Calculated properties

## triclinic AgSnF6 (P-1), (001) biaxial strain, ε = -1.5%
PBEsol results
density of states within about 0.2 eV of the Fermi level: 0.716 states/eV per atom
energy relative to the unstrained cell: 0.760 meV/atom
mean in-plane stress, positive in tension: -0.681 GPa

## orthorhombic TiTaSi4 (Amm2), (001) biaxial strain, ε = +0.75%
PBEsol results
density of states within about 0.2 eV of the Fermi level: 0.432 states/eV per atom
energy relative to the unstrained cell: 1.460 meV/atom
mean in-plane stress, positive in tension: 2.302 GPa

## TaMo3N4 (P2/m), +0.75% uniaxial strain along [001]
revTPSS results
density of states within about 0.2 eV of the Fermi level: 0.487 states/eV per atom

## trigonal ordered InP0.25Sb0.75 (P3m1), (0001) biaxial strain, ε = +1.6%
PBEsol results
density of states within about 0.2 eV of the Fermi level: 0.060 states/eV per atom
energy relative to the unstrained cell: 4.807 meV/atom
mean in-plane stress, positive in tension: 1.457 GPa